Simulation summary

Rb$_{3}$Sc$_{3}$Te$_{4}$Se$_{2}$ in C2/m; LDA (remark: doubtful: it includes the strain energy of another functional's geometry); ΔE$_{mix}$ vs. R$\bar{3}$m RbScTe$_{2}$ and R$\bar{3}$m RbScSe$_{2}$ 13.70 meV atom⁻¹